{"compound": "Cu₂AuLa₂", "space_group": "P4/mbm, no. 127", "system": "neutral copper interstitial, 30 atoms/cell", "method": "HSE03", "electronic density of states near the Fermi level (within about 0.4 eV) [states/eV per atom]": 0.641}
{"compound": "InPt₃", "space_group": "C2/m, no. 12", "system": "neutral platinum vacancy (site 1 of 3), 32 atoms/cell", "method": "r2SCAN", "electronic density of states near the Fermi level (within about 0.4 eV) [states/eV per atom]": 0.522}
{"compound": "Ni₂Ge", "space_group": "P6₃/mmc, no. 194", "system": "iron on the nickel site (11-fold site), substitution level 1/24", "method": "HSE06", "electronic density of states near the Fermi level (within about 0.4 eV) [states/eV per atom]": 0.382, "spin polarisation near the Fermi level [%]": 2.15, "total magnetic moment per cell [Bohr magnetons]": 2.352, "maximum spin magnetic moment on a single atom [Bohr magnetons]": 2.712}
{"compound": "Cu₄PdSb", "space_group": "F4̄3m, no. 216", "system": "neutral antimony-on-palladium antisite, 24 atoms/cell", "method": "HSE06", "electronic density of states near the Fermi level (within about 0.4 eV) [states/eV per atom]": 0.213}
{"compound": "NiTi₃S₆", "space_group": "P3̄1c, no. 163", "system": "hafnium on the titanium site (site 2 of 2), substitution level 1/12", "method": "PBEsol", "electronic density of states near the Fermi level (within about 0.4 eV) [states/eV per atom]": 0.430}
{"compound": "PdNb₂Zr₂", "space_group": "I4/mmm, no. 139", "system": "neutral palladium vacancy, 25 atoms/cell", "method": "r2SCAN", "electronic density of states near the Fermi level (within about 0.4 eV) [states/eV per atom]": 0.947}
{"compound": "AuPd₅", "space_group": "C2/m, no. 12", "system": "neutral interstitial carbon atom, 36 atoms/cell", "method": "rev-vdW-DF2", "electronic density of states near the Fermi level (within about 0.4 eV) [states/eV per atom]": 1.379}
{"compound": "ZnSr₄", "space_group": "I4/mmm, no. 139", "system": "copper on the zinc site, substitution level 1/5", "method": "r²SCAN+SOC", "electronic density of states near the Fermi level (within about 0.4 eV) [states/eV per atom]": 1.037}
{"compound": "AuPd₄Ba₂Ge₃", "space_group": "P4̄m2, no. 115", "method": "HISS", "electronic density of states near the Fermi level (within about 0.4 eV) [states/eV per atom]": 0.388}
{"compound": "HfNiP", "space_group": "Pnma", "system": "Y substituting for Hf, 1 in 8", "method": "N12", "electronic density of states near the Fermi level (within about 0.4 eV) [states/eV per atom]": 0.486}
{"compound": "In₆Ti₅Hf", "space_group": "Immm, no. 71", "system": "neutral indium vacancy (next to 1 Hf, 4 In and 7 Ti), 36 atoms/cell", "method": "r2SCAN", "electronic density of states near the Fermi level (within about 0.4 eV) [states/eV per atom]": 0.802}
{"compound": "Cu3Al", "space_group": "I4/mmm", "system": "Pd substituting for Cu (site 2 of 2), 4.17% Pd", "method": "PBEsol", "electronic density of states near the Fermi level (within about 0.4 eV) [states/eV per atom]": 0.290}
{"compound": "Mo₂W₃NbC₃", "space_group": "P3m1, no. 156", "system": "vanadium on the niobium site, substitution level 1/4", "method": "r²SCAN+rVV10", "electronic density of states near the Fermi level (within about 0.4 eV) [states/eV per atom]": 0.427}
{"compound": "TaSc₄P₅", "space_group": "Immm, no. 71", "method": "PBEsol", "electronic density of states near the Fermi level (within about 0.4 eV) [states/eV per atom]": 0.292}
{"compound": "MnPt2Sn4", "space_group": "R-3m", "method": "PBEsol", "electronic density of states near the Fermi level (within about 0.4 eV) [states/eV per atom]": 0.417, "spin polarisation near the Fermi level [%]": -15.57, "maximum spin magnetic moment on a single atom [Bohr magnetons]": 3.402}
{"compound": "GeBiTe₃", "space_group": "P2₁/m, no. 11", "system": "silicon on the bismuth site, 12.5% Si doping", "method": "r²SCAN-L", "electronic density of states near the Fermi level (within about 0.4 eV) [states/eV per atom]": 0.504}